Computed values

| Compound | Space group | System | Theory | Remark | Result |
|---|---|---|---|---|---|
| gaseous MoOCl(OMe)⁻ | - | doublet, anion of: chloro(methoxo)oxomolybdenum | ωB97X-D3(BJ) | - | zero point energy (ZPE) 1.218 eV; minimum harmonic frequency ω_min 36 cm^-1; harmonic wavenumber of the highest-frequency mode 3027 cm^-1 |
| aluminum | Fm-3m, cubic | Mn_Al defect | DFT (PBEsol) | - | local magnetic moment of the Mn defect atom, positive when parallel to the cell's total moment 2.35 μ_B |
| 3C-SiC | F-43m | O on C's site, charge +1, 1 unpaired electron, no free-carrier scattering, 1e20 defects/cm³, 300 K, relaxation-time approximation | PBEsol (partly with r2SCAN force constants) + T-matrix and Boltzmann transport | the same calculation in r2SCAN missed its lab check on dopants that give free carriers; the defect's scattering is probably a little low; leaves out scattering by the defect's spin or reorientation | phonon frequency at 50% thermal conductivity accumulation 3.4 THz; phonon mean-free-path threshold below which 50% of heat conduction occurs 750 nm |
| amorphous SiO2 with 4.1 OH per nm² | - | reaction O-[C4H12NSi]* + HfCp2Me2 → O-Hf(C5H5)2Me* + [C4H12NSi]Me (HfCp2Me2 = bis(cyclopentadienyl)dimethylhafnium) at a full inhibitor layer of bis(dimethylamino)dimethylsilane (bound by SiMe2(NMe2)2 + H* → SiC4H12N* + C2H7N; 2.1 per nm²), less one molecule per cell,, 1.45 nm² cell | r2SCAN+rVV10 | not checked against measurements; one patch of a glass that a learned potential made; the reference layer relaxed to a lower form; the slab has a lower form | energy of the adsorbed products relative to the separated reactants -0.28 eV; ΔEr for non-interacting reactants going to non-interacting products -0.30 eV |
| bare ruthenium(0001) | - | reaction Ru(EtCp)(dmpd) → C14H19Ru* + H* (by C-H scission; Ru(EtCp)(dmpd) = (2,4-dimethylpentadienyl)(ethylcyclopentadienyl)ruthenium) at a full inhibitor layer of pyridine (bound by pyridine → pyridine*; 2.5 per nm²), 1.57 nm² surface unit cell, gas-phase pressure of 10 Pa | transition-state theory on optB88-vdW//r2SCAN+rVV10 | not checked against measurements; with estimated vibrations | Arrhenius activation energy at 250 °C, relative to the adsorbed state 2.02 eV; base-10 logarithm of the unimolecular rate constant from the adsorbed state in s⁻¹ at 250 °C -5.4; log10(k_rev/s⁻¹) at 250 °C 8.1; log10 of the reaction probability per impingement at T = 250 °C -15.9 |
| Ta(CH3)3Cl2_ad + H_ad → Ta(CH3)2Cl2_ad + CH4_ad on TaN(10-11) (ε phase, N-terminated) | - | - | r2SCAN+rVV10//rev-vdW-DF2 | the same calculation in rev-vdW-DF2 missed its lab check; a lower path, on which other bonds change too, may exist; a much lower path may exist | ETS − EIS, with the reactants adsorbed separately as the initial state 1.81 eV |
| gas-phase ligand exchange Pt(MeCp)(CH3)3 + BH3 → PtH(MeCp)(CH3)2 + BH2CH3 | - | - | ωB97X-D3(BJ) | - | bond length r(Pt–C) (reactant 1, reacting bond) 2.05 Å; Mayer bond order of the reacting Pt-C bond in the first reactant 0.95; net charge on the Pt atom in reactant 1 by Hirshfeld partitioning 0.49 e; d(B–H) of the reacting bond in the second reactant 1.20 Å; Mayer bond order of the second reactant's reacting boron–hydrogen bond 0.98; charge on the boron centre in the second reactant by Hirshfeld partitioning 0.18 e |
| GaP model cluster Ga(OH)2(H2O)-PH2 at the first transition state of its gallium–phosphorus bond cleavage by HF in aqueous medium | - | 4 further explicit waters, etchant at 1 mol/L, a path on which the metal first binds the new group; at this point: H transfer | B3LYP-D4/C-PCM | - | r(Ga–P_leaving) 2.363 Å; imaginary-mode frequency νi (magnitude) 804 cm^-1 |
| aqueous cleavage of the Si-H bond of Si(SiH3)(CH3)(OH)-H (a cluster model of silicon with carbon) by HF2⁻ | - | plus 3 explicit H2O, etchant conc. 1 M, proceeding associatively | ωB97M-V/C-PCM//B3LYP-D4 | this method missed its lab check | ΔG‡(25 °C, largest rise from reactants or any earlier minimum) 64.9 kJ/mol; lg(k/s⁻¹) per bond from Eyring theory at 25 °C and c(etchant) = 1 mol/L 1.4 |
| a free-standing (100) film of 6 cation layers cut from monoclinic (P21/c) ZrO2 | - | with 2 NH3 taken up on each face per 28 Å² cell | HSE06 on r2SCAN+rVV10 geometries | not checked against measurements; the lowest empty level may be a vacuum state; sensitive to the arrangement of H; the k-mesh can miss a band edge | mean electron affinity of the two faces 0.58 eV; theoretical Eg (counting any surface states) 4.6 eV |
| Si(100)-(2×1):H with one H per dimer atom | - | reaction Si2H6 → SiH2(SiH3)* + H* (opening one of the surface's Si-Si bonds), 1.18 nm² surface unit cell, gas-phase pressure of 10 Pa | transition-state theory on rev-vdW-DF2//r2SCAN+rVV10 | this method missed its lab check on sticking probabilities; with estimated vibrations | lg(r_net / s⁻¹) per site, competing pathways excluded, T = 150 °C -20.6; lg(r_net / s⁻¹) per site, competing pathways excluded, T = 250 °C -16.4; lg(r_net / s⁻¹) per site, competing pathways excluded, T = 350 °C -13.5; lg(r_net / s⁻¹) per site, competing pathways excluded, T = 450 °C -11.4 |
| clean (10-10) surface of β-Si3N4 | - | F atom (bonded to Si of the surface) of reacted HF (split into F (on Si) and H (on N)), surface coverage 0.76 nm⁻² | HSE06 ΔSCF on r2SCAN+rVV10 geometries | its lab check passed, but had no case like this; other products may be lower | F 1s XPS binding energy referred to the vacuum level of the surface before adsorption and calibrated to a single measured peak 692.08 eV |
| amorphous In-Zn oxide (In:Zn = 5:1) | - | O atom (neighbours Zn at 2.03 Å (which has 4 O), In at 2.10 Å (5 O), In at 2.13 Å (6 O), Zn at 2.19 Å (5 O); H at 2.18 Å; 2.18 Å from the defect) at interstitial H (charge 0; as H on metal; nearest metals Zn at 1.9 Å, Zn at 2.8 Å, Zn at 3.0 Å, In at 3.0 Å and In at 3.1 Å) | HSE06 on r2SCAN geometries | a learned potential made the glass; this form is never the stable one in HSE06 | ¹⁷O isotropic hyperfine coupling constant -80.0 MHz; oxygen-17 principal hyperfine parameter A of smallest magnitude -59.0 MHz; intermediate-magnitude principal value of the ¹⁷O hyperfine tensor -59.0 MHz; principal value of A(¹⁷O) with the largest magnitude -121 MHz |
| aqueous conversion of [Zn(C3H2O4)(OH)(H2O)3]⁻ (distorted trigonal bipyramidal, singlet, ligand bound by 1 carboxyl O) to [Zn(C3H2O4)(OH)(H2O)]⁻ (tetrahedral, singlet, ligand bound by 2 carboxyl O) | - | balanced by liquid water; ligand, in any protonation state: malonate | LC-ωPBE-D3(BJ)/SMD//B3LYP-D4 with no outer waters | not checked against measurements | standard Gibbs energy change at 25 °C -40.4 kJ/mol |
| isolated Ni atom on defective free-standing ML 1T-ZrS2 (one V_S, upper S sublayer) | - | transition state for permeation through the layer | r2SCAN+rVV10 | - | ΔE_def(sheet) 0.48 eV |
| bare W(110) | - | reaction AlCl3 → AlCl2* + Cl* at a full inhibitor layer of butanethiol (bound by BuSH → C4H9* + S* + ½ H2; 2.7 per nm²), 1.48 nm² cell | r2SCAN+rVV10 | an unconfirmed saddle; the inhibitors move aside, over an unknown barrier | q_Bader of the reacting W atom at the transition state 0.13 e; q_Bader of the reacting Al atom at the transition state 1.88 e; q_Bader of the reacting Cl atom at the transition state -0.67 e |
| α-Al2O3(0001)-supported Ag_4 cluster (bare support) | - | best structure from the search, no reaction with the substrate | r2SCAN+rVV10 | this method missed its lab check; the flat form isn't level | binding energy per atom relative to isolated adatoms (positive = bound) 1.17 eV; single-atom removal energy, referenced to an isolated adatom on the surface 1.94 eV; excess energy per atom relative to the bulk metal 1.12 eV; Eb/n relative to isolated gas-phase atoms (positive = bound) 2.06 eV; splitting energy into 2-atom + 2-atom adsorbed clusters 0.94 eV |
| gas-phase dissociative ionization e⁻ + SnMe3(NH2) → SnMe2(NH2) + CH3⁺ + 2 e⁻ | - | - | CCSD(T)//ωB97X-D3(BJ) | not checked against measurements | thermochemical threshold Eth(0 K) 12.71 eV |
| gas-phase reaction La(OtBu)3 → La(OH)(OtBu)2 + Me2C=CH2 | - | - | PBE0-D3(BJ) | not checked against measurements | ΔH(298 K) of reaction 74.8 kJ/mol; entropy of reaction at 298 K and 1 bar 198 J/(mol K) |
| zincblende gallium arsenide | F-43m, cubic | Au_Ga defect | r2SCAN meta-GGA | the spin is unsure | unpaired electron number in the q = -1 state 1; unpaired electron number in the q = -2 state 0.0; μ_Au in the PAW sphere at defect charge state q = -1 0.15 μ_B |
| BCl3⁻ + NH3⁺ ion-pair channel of gas-phase BCl3(NH3) under electron impact | - | - | PBE0-D3(BJ)//ωB97X-D3(BJ) | not checked against measurements | thermochemical threshold Eth(0 K) 10.46 eV |
| gas-phase dissociative electron attachment e⁻ + Pd(acac)2 → Pd(acac) + acac⁻ | - | acac: acetylacetonato | r2SCAN-D4//ωB97X-D3(BJ) | not checked against measurements | thermochemical threshold Eth(0 K) 1.09 eV |
| hydrogen-passivated Si0.5Ge0.5(100)-2×1 surface (one H on each dimer atom) | - | Cl atom (in ClOS; bonded to S) of reacted SOCl2 (split into ClOS (on Si) and Cl (on Ge)), surface coverage 0.82 nm⁻² | HSE06 ΔSCF on r2SCAN+rVV10 geometries | its lab check passed, but had no case like this; one random arrangement of the alloy; other products may be lower; less sure, as electrons probably drifted into a level that the hole pulls down | Cl 2p3/2 XPS binding energy referred to the vacuum level of the surface before adsorption and calibrated to a single measured peak 204.30 eV |
| N-doped 4H-SiC (P6₃mc, 1.0×10²¹ cm⁻³, 2.08% of C sites substituted) | - | ordered array of neutral impurities on quasi-cubic (k) sites, 4 nearest-neighbor Si, pure host's r2SCAN lattice, local symmetry 3m, spin-orbit coupling neglected | r2SCAN meta-GGA | not checked against measurements; another form is close in energy, and other methods may prefer it | band velocity at the Fermi surface normalized to the undoped band's (corrected for the dopant array's band folding) 1.01; fraction of spectral weight remaining in the unfolded band at the Fermi surface (FS) 98 %; nitrogen admixture in the band at the Fermi energy 3.2 %; contribution of the replaced host atom to the band at the Fermi surface before doping 0.9 % |
| parallel bilayer of SnS2 on H-MoTe2 with its upper layer shifted 7/12 of the cell's long diagonal from AbA AbC stacking | - | sites lettered from the bottom, anions in capitals, strained to a common lattice, AbA BcA is at 1/3 | r2SCAN+rVV10 | not checked against measurements; rough, as the gap is nearly or fully closed | relative stacking energy (AbA BcA set to zero) 28.98 meV per unit cell; vertical separation between the closest atomic planes of neighboring layers 3.437 Å; electrostatic potential step Δφ across the slab (vacuum above minus below) -19.1 mV |
| a free-standing (100) film of 6 cation layers cut from monoclinic (P21/c) HfO2 | - | at -1.5% biaxial strain, bare | r2SCAN+rVV10 | not checked against measurements | mean interplanar spacing of cation planes 1 and 2 over both film surfaces, indexed from each surface inwards 2.228 Å; mean interplanar spacing of cation planes 2 and 3 over both film surfaces, indexed from each surface inwards 2.805 Å; mean interplanar spacing of cation planes 3 and 4 over both film surfaces, indexed from each surface inwards 2.267 Å |
| amorphous mixed oxide of indium, gallium and zinc in the atomic proportions 1:3:6 | - | O atom (bonded to 1 Ga and 3 Zn; 3.16 Å from the defect) at an O vacancy holding two H (charge +2; as one H on metal and a hydroxyl; the missing O was bonded to 1 Ga and 3 Zn; nearest metals Ga at 1.8 Å, Zn at 2.1 Å, Zn at 2.3 Å, Zn at 2.8 Å and Zn at 3.3 Å) | r2SCAN meta-GGA | not checked against measurements; a learned potential made the glass; the structure isn't a minimum in HSE06; without the cell's charged background, about 0.2 eV higher per unit of positive charge; with the core hole its sign may differ | O 1s BE shift (initial state only) vs. mean O BE of the defect-free film 0.06 eV; initial-state O 1s core-level binding energy shift relative to the same atom in the defect-free structure 0.00 eV |
| Si–Ge bond-breaking reaction with two HF in aqueous etching of SiGe, modeled by the Si(GeH3)(OH)2-GeH3 cluster | - | reactants plus 3 explicit H2O, preformed etchant complex conc. 1 M, associative mechanism | B3LYP-D4/C-PCM | this method missed its lab check; ωB97M-V's barriers for Ge and SiGe are far above those from measured etch rates | ΔG at 25 °C from the lower to the upper of the two points defining the ωB97M-V barrier 76.1 kJ/mol |
| low-density a-InGaZnO4 model with ρ = 5.24 g·cm⁻³ | - | Ga atom (bonded to 4 O at 1.81 to 1.88 Å) (the highest in coupling of 4 such), defect-free, melt-quenched sample 3 | HSE06 on r2SCAN geometries | such values missed their lab check; a learned potential made the glass; the sign means little, as η is near 1 | ⁷¹Ga C_Q 14.9 MHz |
| gas-phase addition of CH3OH to MoO2Br2 to form MoO(CH3O)(OH)Br2 | - | - | ωB97X-D3(BJ) | - | ΔS_rxn at 298 K and 1 bar -164.5 J/(mol K); change in zero-point energy on reaction 3.9 kJ/mol |
| clean (111) surface of rhodium | - | surface Rh atom (bonded to 9 Rh, and to F of the adsorbate; level with the adsorbate-free surface's top heavy atom; one of 5 alike) beside reacted SF6 (split into F3S (on Rh) and 3 × F (on Rh)), surface coverage 1.01 nm⁻² | r2SCAN+rVV10 | other products may be lower | shortest Rh–Rh bond 2.60 Å; longest Rh–Rh bond 2.74 Å; substrate–adsorbate bond distance d(Rh–F) 2.20 Å |
| water-solvated [GeCl3(OH)] complex | - | tetrahedrally coordinated, S = 0 state | ωB97M-V/SMD//B3LYP-D4 with no outer waters | - | min. Ge-Cl Wiberg bond order (WBO) 0.88; max. WBI(Ge–Cl) 0.90; Wiberg index W_Ge–OH 0.81 |